Calculations on a 6-atom Sb cluster on Si(111), with one H on each top Si atom (lowest form found, unreacted with the surface) with r2SCAN+rVV10 (remark: this method missed its lab check; rests on an intact structure that is metastable against reacting with the surface) yield an energy per atom to break the cluster up completely into isolated adatoms on the surface of 2.17 eV, an energy cost of splitting off one atom as an isolated adatom of 2.67 eV, a mean adsorption energy per atom relative to free atoms (positive = exothermic) of 2.32 eV, a binding energy relative to separate adsorbed clusters of 4 and 2 atoms (positive if bound) of 1.44 eV and a binding energy relative to separate adsorbed clusters of 3 and 3 atoms (positive if bound) of 2.76 eV.
Calculations on a free pair of neutral strontium and hafnium atoms (lowest electronic state found, positive if the Hf end is positive) with scalar-relativistic r2SCAN yield a μ at 0.8 Å separation of -1.91 D, a μ at 0.9 Å separation of -1.35 D, a μ at 1 Å separation of -0.33 D, a μ at 1.1 Å separation of -0.48 D, a μ at 1.2 Å separation of -0.50 D and a μ at 1.3 Å separation of -0.57 D.
Calculations on Mo [Im3̄m] (under a constant hydrostatic tension of 2 GPa, in shear on (112) along [-1-11], other stresses relaxed, stress and strain counted from the hydrostatic state) with DFT (r2SCAN) (remark: not checked against measurements) yield an ideal shear strength (first maximum of the true stress) of 16.2 GPa and an engineering shear strain γm corresponding to the stress maximum of 17.5 %.
Calculations on N on Si's site near the interface of pseudomorphic Si0.75Ge0.25 on Si(001) (3.7 Å into the Si from interface 1) with hybrid DFT (HSE06) (remark: one site in one model; shallow levels aren't counted) yield an energetically favoured charge state with EF at the top of the Si₀.₇₅Ge₀.₂₅ valence band of 1 e and a favored charge state under n-type-limit conditions, EF = EC of Si₀.₇₅Ge₀.₂₅ of -1 e.
Calculations on bare, step-free P6/mmm Zr₄Al₃(0001) surface with Al as the terminating layer (primitive surface cell) with DFT (r2SCAN) yield a top interlayer relaxation Δd12 (negative = contraction) of -24.0 %.
Calculations on Sn4P3 [R-3m] (r2SCAN structure) with LAK + Boltzmann transport with a constant relaxation time (remark: the same calculation in r2SCAN missed its lab check on Hall coefficients for a constant mean free path; the mean Hall coefficient's sign depends on the scattering that is assumed) yield an ordinary Hall coefficient R0 at 295 K in a weak field parallel to a (negative for electron-like carriers) of -1.92 ×10⁻¹⁰ m³/C, an ordinary Hall resistivity per unit field ρH/B at 295 K for weak B along c (negative for electron-like conduction) of -3.56 ×10⁻¹⁰ m³/C and a direction-averaged ordinary low-field Hall coefficient RH at 295 K (negative for electrons) of -2.46 ×10⁻¹⁰ m³/C.
Calculations on the gas-phase ion-pair formation e⁻ + SiH2(nBu) → SiH(nBu)⁺ + H⁻ + e⁻ with CCSD(T)//ωB97X-D3(BJ) (remark: not checked against measurements) yield a 0 K thermochemical limit for the reaction of 9.76 eV.
With r2SCAN+rVV10, we obtain for a Si atom (in C3H9Si; bonded to 3 C, and to O of the surface) of the adsorbed product of the step O-H* + SiMe3(NMe2) → O-SiMe3* + HNMe2 on (0001)-oriented crystalline SiO₂ (α-quartz) with 9.7 geminal surface hydroxyls per nm² (coverage 0.70 per nm²) (remark: the product may have lower forms) a d(Si–C) of 1.86 Å, a distance from adsorbate Si to the bonded surface O atom of 1.68 Å and a height above the topmost non-hydrogen atom of the adsorbate-free surface of 1.8 Å.